First-principles data

CH₃OH* → CH₃O* + H* step on an Ru(101̄5) slab with 2.4 Me-amd per nm² already adsorbed, 1.69 nm² cell, Me-amd: N,N'-dimethylacetamidinate / harmonic transition-state theory on r2SCAN+rVV10//rev-vdW-DF2 (remark: the same calculation in rev-vdW-DF2 missed its lab check on clean surfaces' barriers) / log10 of the forward rate constant in s⁻¹ at 200 °C 8.0 / log10 of the forward rate constant in s⁻¹ at 300 °C 8.8 / log10 of the forward rate constant in s⁻¹ at 400 °C 9.5 / lg(k_rev/s⁻¹) at 300 °C, site-normalised, unit coverages 1.8
reaction MoCp(CO)2(NO)* → MoCp(CO)2* + NO* on Mo(110) precovered with 9.1 NH per nm², 1.75 nm² cell / harmonic transition-state theory on optB88-vdW//rev-vdW-DF2 (remark: the same calculation in rev-vdW-DF2 missed its lab check on clean surfaces' barriers; the layer has a lower arrangement that the search missed; the layer rearranges into a higher form than its reference, and a lower one may exist; may be too fast, as any rise to the separated fragments isn't counted) / log10 of the forward rate constant in s⁻¹ at 200 °C 2.9 / log10 of the forward rate constant in s⁻¹ at 300 °C 4.7 / log10 of the forward rate constant in s⁻¹ at 400 °C 5.9 / log10 γ (reaction probability per gas-phase collision with the surface, no blocking by the layer, 300 °C) 0.0
reaction Rh(MeCp)(chd)* + O* → Rh(chd)* + cyclo[C(CH3)(O)CHCHCHCH]* on Rh(211) precovered with 7.9 O per nm², 1.78 nm² cell, chd: 1,3-cyclohexadiene / harmonic transition-state theory on optB88-vdW//rev-vdW-DF2 (remark: the same calculation in rev-vdW-DF2 missed its lab check on clean surfaces' barriers; the layer rearranges into a higher form than its reference, and a lower one may exist; an adsorbate's ring lies on the surface, and has nearly left its metal; the barrier may be too high, as the path starts above the reactants' lowest state; the barrier may be too low, as DFT didn't follow the whole path; DFT didn't follow the whole path; may be too fast, as any rise to the separated fragments isn't counted) / log10 of the forward rate constant in site⁻¹ s⁻¹ at 200 °C and unit coverages -11.5 / log10 of the forward rate constant in site⁻¹ s⁻¹ at 300 °C and unit coverages -7.3 / log10 of the forward rate constant in site⁻¹ s⁻¹ at 400 °C and unit coverages -4.4
reaction CH₂CCH(CH₂)O* + O* → CH₂CH(O)CCH* + OH* on the Ir(100) surface / harmonic transition-state theory on r2SCAN+rVV10//rev-vdW-DF2 (remark: the same calculation in rev-vdW-DF2 missed its lab check on barriers) / log10 of the forward rate constant in site⁻¹ s⁻¹ at 200 °C and unit coverages 5.0 / log10 of the forward rate constant in site⁻¹ s⁻¹ at 300 °C and unit coverages 6.4 / log10 of the forward rate constant in site⁻¹ s⁻¹ at 400 °C and unit coverages 7.3 / lg(k_rev/s⁻¹) at 300 °C, site-normalised, unit coverages 1.8